compound  symmetry  case  functional  remark  result
Al2Ge2O7  C2/c, #15  -  DD-r²SCANH with spin-orbit coupling  -  DD-r2SCANH minimum direct gap minus fundamental gap 0.00 eV
InGa  P4/mmm  -  r²SCAN+rVV10  -  V/N 22 Å3/atom
CsNaCaI3Br  Pnma, #62  temperature: 300  r2SCAN  -  largest principal value of the r2SCAN BTE lattice thermal conductivity tensor at 300 K 0.59 W/(m·K); isotopically pure average lattice thermal conductivity at 300 K (r2SCAN, BTE) 0.36 W/(m·K); four-phonon scattering fraction for heat-carrying modes at 300 K from the Boltzmann transport equation with r2SCAN 21.0 %; phonon mean-free-path at a normalised accumulated thermal conductivity of 0.5 at 300 K (Peierls–Boltzmann equation, r²SCAN) 4.5 nm; κph,a (300 K, r2SCAN BTE) 0.30 W/(m·K); κ_lat,b (300 K, BTE, r2SCAN) 0.59 W/(m·K)
ZnAl2SnAs4  I-4, #82  -  HSE06+D3  -  magnetic moment 0.0 μB/atom
Na2LiMgB6C6  P312, #149  -  r2SCAN  -  bulk modulus B 141 GPa
MgAlSbTe  R3m, #160  temperature: 300, mass of: Mg, mass: 112.4  Boltzmann equation in PET-MAD, on a structure that the potential relaxed and DFT didn't, with Mg's mass set to 112.4  -  average κL at 300 K (MLIP, BTE, one element's mass modified) 12.05 W/(m·K); largest principal value of the MLIP-BTE lattice thermal conductivity tensor at 300 K after mass substitution on one element 13.46 W/(m·K); smallest eigenvalue of κ_lat (MLIP, phonon BTE, T = 300 K, one element's mass altered) 9.22 W/(m·K); κL,max/κL,min at 300 K with the mass of one element altered (MLIP, BTE) 1.46; average κL at 300 K without isotope scattering (MLIP, BTE, one element's mass altered) 12.61 W/(m·K); average phonon linewidth-to-frequency ratio at 300 K from the Boltzmann transport equation using a machine-learned potential with the mass of one element altered 0.60 %
Cs2CdSiSe4  Fddd, #70  -  r²SCAN+rVV10  -  calculated VBM–CBM gap 2.8 eV
Mo2TcSi  P42/mmc, #131  (201) face  r2SCAN  -  electron work function 4.5 eV
NiGaO3  P-1  -  Boltzmann equation in the hybrid HSE06  -  fractional contribution of the wave-like channel to κph at T = 300 K (BTE, HSE06 force constants) 3.00 %; phonon ⟨Γ/ω⟩ at 300 K (HSE06, BTE) 1.50 %
GdRu2Sb  Fm-3m, #225  -  r2SCAN  the magnetic order is undecided  site magnetic moment (max.) 7.00 μ_B; saturation magnetisation μ_0M_s 0.00 T; energy by which FM order is favored over the best competing order -2 meV per magnetic atom
AgBiHg2Ti4O12  Immm, #71  -  DD-RSH-CAM with spin-orbit coupling  -  calculated VBM–CBM gap 2.8 eV
InSiSe  R-3m, #166  -  r2SCAN  -  V/N 27 Å3/atom
AgAlSi2As4  I-4, #82  -  r²SCANh  -  static εr 13
Sc4RuGa3  P4/mmm, #123  -  r2SCAN  -  V/N 18 Å3/atom
PbSiF6  R-3m, #166  -  r²SCAN+rVV10  -  mass per unit volume 6.12 g/cm3; decomposition energy (negative if stable) -76 meV/atom; cohesive energy of the solid 4.82 eV atom⁻¹
Cs2Ni2W3O12  C2/m, #12  -  r²SCAN+U  -  magnetic moment 0.0 μB/atom
AlMoO4  Cmmm  -  r²SCAN+U  -  V/N 10 Å3/atom
CuCdBS3  Cc, #9  -  r²SCAN+rVV10  -  mass per unit volume 4.26 g/cm3; decomposition energy (negative if stable) 62 meV/atom; cohesive energy of the solid 3.99 eV atom⁻¹
Li2HfV6N9  P63/mcm  double counting: following, bands: r2scan, kelvin: 600, wavelength: 5000  r²SCAN+DMFT at 600 K with no U on the anions, paramagnetic, from the conductivity under 0.5 eV  -  ħω_p (DMFT, σ(ω) integrated from 0 to 0.5 eV) 3.15 eV
RaTaO3  Pm-3m, #221  -  r2SCAN  -  spectral width of the transparent region above the lowest plasmon frequency 3.05 eV; energy width of the hyperbolic regime 0.00 eV; C* value in CIELAB colour space 85; CIELAB lightness 63; CIELAB red–green component 54; b* (yellowness/blueness) 66
AgFeGe2O6  C2/c, #15  temperature: 300  Boltzmann equation in the hybrid HSE06  without scattering by spins  average κL at 300 K (HSE06, BTE) 2.18 W/(m·K); lattice thermal conductivity along the least conductive direction at 300 K (BTE, HSE06) 1.99 W/(m·K); ratio of maximum to minimum directional lattice thermal conductivity at 300 K from the Boltzmann transport equation with HSE06 1.26
Pd5Au2O8  Cc  no spin  r2SCAN  -  formation enthalpy -0.4 eV atom⁻¹
Si2Te3  R-3m, #166  spin-orbit: if heavy  Eliashberg theory (on r²SCAN's linear response, with PBEsol's spin-orbit correction)  -  superconducting critical temperature Tc from the isotropic Eliashberg equations 4.5 K; r2SCAN superconducting critical temperature from the anisotropic Eliashberg equations with any spin–orbit coupling (SOC) correction applied 4.7 K; electron-phonon coupling constant 0.85; r2SCAN logarithmically averaged phonon energy ħω_log, with the spin-orbit coupling correction if any 9.7 meV; Sommerfeld constant from r2SCAN with any spin-orbit coupling correction included 10.46 mJ/(mol K²); intrinsic London penetration depth from r²SCAN, with any correction for spin-orbit coupling 69 nm
Zr6NbN8  Cmmm, #65  -  r2SCAN  -  mass per unit volume 6.70 g/cm3; decomposition energy (negative if stable) 38 meV/atom; cohesive energy of the solid 7.02 eV atom⁻¹; electronic DOS g(EF) 0.29 per eV per atom